Calculated properties

With PBE, we obtain for a neutral interstitial F atom in ordered Sn0.375Ge0.625 (No. 160) (32-site supercell) a mean density of states in a window of roughly ±0.4 eV centred on EF of 0.115 states/eV per atom.